Computed values

orthorhombic Ba2 O3 Pd1 (No. 71) by r2SCAN+rVV10 with the gap of HSE06, with independent particles => film's extinction coefficient k at 248 nm 0.54, film's refractive index n at 248 nm 2.40
hexagonal Ni1 Sn1 (No. 194) by r2SCAN, with independent particles => film's extinction coefficient k at 248 nm 2.65, film's refractive index n at 248 nm 1.40
shandite-type Ni3Sn2S2 by r2SCAN+rVV10, with independent particles => film's extinction coefficient k at 248 nm 1.83, film's refractive index n at 248 nm 2.18
tetragonal As1 Se1 Tm1 (No. 129) by r2SCAN+rVV10, with independent particles => film's extinction coefficient k at 248 nm 1.95, film's refractive index n at 248 nm 2.67